DFT results

W at the [11̄0] Σ19 (331) symmetric tilt GB in fcc Cu, taking the place of copper atoms, 3.59 solute atoms per square nanometre by r2SCAN => shortest W-W distance 2.53 Å, shortest W-Cu distance 2.69 Å, Bader charge of the W solute 0.42 e, expansion normal to the boundary, relative to the clean one 0.09 Å